Computed values

Tl-substituted SiGe (F-43m, 1.56% Tl occupancy on the Si site, 3.7×10²⁰ cm⁻³) (periodically doped ordered alloy, neutral impurities, r2SCAN cell parameters from before doping, excluding SOC) was studied in LAK on r2SCAN geometries (remark: not checked against measurements), where its shift on doping of the lowest level into which the valence band edge splits equals -0.353 eV, its spectral weight of the lowest level into which the valence band edge splits equals 25 %, its shift on doping of the second-lowest level into which the valence band edge splits equals 0.181 eV and its spectral weight of the second-lowest level into which the valence band edge splits equals 74 %. Within DFT (r2SCAN), Mn-doped In$_2$O$_3$ (Ia-3, 9.5×10²⁰ cm⁻³, 3.12% of In sites substituted) (periodic supercell, dopant charge state q = 0, site next to 6 O, undoped r2SCAN cell parameters, site point group 2, SOC not included) (remark: not checked against measurements; another form is close in energy, and other methods may prefer it) is found to have a shift on doping of the lowest level into which the valence band edge splits (majority spin) of -0.050 eV, a spectral weight of the lowest level into which the valence band edge splits (majority spin) of 12 %, a shift on doping of the second-lowest level into which the valence band edge splits (majority spin) of 0.012 eV, a spectral weight of the second-lowest level into which the valence band edge splits (majority spin) of 71 %, a shift on doping of the third-lowest level into which the valence band edge splits (majority spin) of 0.213 eV and a spectral weight of the third-lowest level into which the valence band edge splits (majority spin) of 10 %. MgZnO$_2$ (Pmc2₁) with 6.25% Sn substitution for Zn (1.3×10²¹ cm⁻³) (periodically doped ordered alloy, neutral impurities, r2SCAN cell parameters from before doping, excluding SOC) was studied in TASK on r2SCAN geometries (remark: not checked against measurements), where its shift on doping of the lowest level into which the valence band edge splits equals -0.263 eV, its spectral weight of the lowest level into which the valence band edge splits equals 8 %, its shift on doping of the second-lowest level into which the valence band edge splits equals 0.017 eV and its spectral weight of the second-lowest level into which the valence band edge splits equals 77 %. Within LAK on r2SCAN geometries, zinc-doped germanium (Fd-3m) with a substitutional dopant concentration of 6.8×10²⁰ cm⁻³ (1.56 at.%) (neutral dopants on a regular lattice, r2SCAN cell of the dopant-free crystal, SOC off, L valley used for the CBM) (remark: not checked against measurements) is found to have a shift on doping of the lowest level into which the valence band edge splits of -0.758 eV, a spectral weight of the lowest level into which the valence band edge splits of 10 %, a shift on doping of the second-lowest level into which the valence band edge splits of 0.220 eV and a spectral weight of the second-lowest level into which the valence band edge splits of 89 %. heavily Zr-doped GaN (P6₃mc) at a doping level of 6.1×10²⁰ cm⁻³ (1.39% of Ga replaced) (non-SOC calculation, ordered array of neutral impurities, host at its undoped r2SCAN lattice constants) was studied in DFT (r2SCAN) (remark: not checked against measurements), where its shift on doping of the lowest level into which the valence band edge splits equals -0.374 eV, its spectral weight of the lowest level into which the valence band edge splits equals 8 %, its shift on doping of the second-lowest level into which the valence band edge splits equals -0.018 eV and its spectral weight of the second-lowest level into which the valence band edge splits equals 89 %. Within HSE06 on r2SCAN geometries, Zn$_2$SnO$_4$ (P$_{4122}$) with 12.5% of the Sn sites occupied by Sb (1.5×10²¹ cm⁻³) (non-SOC calculation, ordered array of neutral impurities, host at its undoped r2SCAN lattice constants) (remark: not checked against measurements) is found to have a shift on doping of the lowest level into which the valence band edge splits of -0.180 eV, a spectral weight of the lowest level into which the valence band edge splits of 21 %, a shift on doping of the second-lowest level into which the valence band edge splits of -0.042 eV, a spectral weight of the second-lowest level into which the valence band edge splits of 49 %, a shift on doping of the third-lowest level into which the valence band edge splits of 0.014 eV and a spectral weight of the third-lowest level into which the valence band edge splits of 26 %. Within LAK on r2SCAN geometries, F-43m ZnSe with [P_Se] = 1.4×10²¹ cm⁻³ (6.25% of Se sites) (non-SOC calculation, ordered array of neutral impurities, host at its undoped r2SCAN lattice constants) (remark: not checked against measurements) is found to have a shift on doping of the lowest level into which the valence band edge splits of -0.541 eV, a spectral weight of the lowest level into which the valence band edge splits of 10 %, a shift on doping of the second-lowest level into which the valence band edge splits of 0.206 eV and a spectral weight of the second-lowest level into which the valence band edge splits of 89 %. Within HSE06 on r2SCAN geometries, AlN (P63mc) with Tl on 2.78% of the Al sites (1.3×10²¹ cm⁻³) (periodic array of neutral dopants, at the undoped r2SCAN lattice, no spin-orbit coupling) (remark: not checked against measurements) is found to have a shift on doping of the lowest level into which the valence band edge splits of -0.500 eV, a spectral weight of the lowest level into which the valence band edge splits of 14 %, a shift on doping of the second-lowest level into which the valence band edge splits of 0.045 eV and a spectral weight of the second-lowest level into which the valence band edge splits of 82 %. 2H-WSe$_2$ (P63/mmc) containing 2.0×10²¹ cm⁻³ substitutional O_Se defects (6.25% of Se sites) (layered crystal in bulk form, neutral dopant superlattice, r2SCAN+rVV10 cell parameters of the undoped host, SOC excluded) was studied in r2SCAN on r2SCAN+rVV10 geometries (remark: not checked against measurements), where its shift on doping of the lowest level into which the valence band edge splits equals -0.684 eV, its spectral weight of the lowest level into which the valence band edge splits equals 9 %, its shift on doping of the second-lowest level into which the valence band edge splits equals 0.176 eV and its spectral weight of the second-lowest level into which the valence band edge splits equals 85 %.